Simulation summary

Task: estimate the hybrid DFT (HSE06) result for the (La_{Zr} + Ti_{Zr}) complex in monoclinic O2Zr (space group P21/c, #14) (charge -2, spin 1/2, about C1 symmetry, nucleus: Zr with 7 O at 2.05 to 2.32 Å, 3.55 Å from the atom with the most spin) (remark: hardly checked against measurements for such a metal; the isotropic part is numerically unsure by about 3 MHz; the isotropic part lacks core polarization).
Answer: isotropic component of the ⁹¹Zr hyperfine tensor -4.11 MHz

Task: estimate the DD-PBE0 on HSE06 geometries result for the (Al_{Zr} + F_{O}) complex in hafnium zirconium oxide (HfZrO4) (space group Pc, #7) (polar orthorhombic phase, Hf and Zr in alternate (001) planes, charge -1, spin 1/2, on the O site with 1 Hf and 2 Zr at a mean 2.11 Å, about C1 symmetry, nucleus: Zr with 6 O at 2.08 to 2.44 Å and 1 F at 2.47 Å, with the most spin) (remark: hardly checked against measurements for such a metal; much of the isotropic part may be the PAW potential's error; the isotropic part is numerically unsure by about 3 MHz; the orbital term is left out, and may be large; the isotropic part lacks core polarization).
Answer: isotropic component of the ⁹¹Zr hyperfine tensor 63.9 MHz